Within LDA, CuPbBi (space group #216) (at 3 GPa) (remark: without LO-TO splitting) is found to have a highest phonon wavenumber at q = 0 (without LO–TO splitting) of 119 cm-1.
Within PBEsol+D3(BJ), KNaH₄N₂ (space group #6) is found to have an average electron effective mass of 0.43 m_e.
Ta₂NbB₄ (space group #71) was studied in PBEsol, where its K_0 equals 304 GPa.
Within r2SCAN+D3(BJ)-ATM, wurtzite-stannite CZSiS is found to have an average ε_∞ of 6.696 and a n_∞ (orientational average) of 2.588.
La2Au (space group P-3m1) (on the lattice of La2Ir) was studied in PBEsol, where its lowest optical phonon frequency at Γ (imaginary shown as negative) equals 57.39 cm-1.
Within LDA, ZrInAl₂ (space group #123) is found to have an average volume per atom of 18.0 Å³ per atom.
Within r2SCAN, PbCO2Cl (space group C2/m) (+2% biaxial strain in the (010) plane, other dimensions held) is found to have a mean nearest-neighbor separation of 1.835 Å, a shortest Pb–neighbor distance in the first coordination shell of 2.475 Å and a maximum first-shell bond length around lead of 2.835 Å.
BaSrTiTe₂Se₂ (space group #4) was studied in r2SCAN, where its formation energy per atom equals -1.70 eV per atom.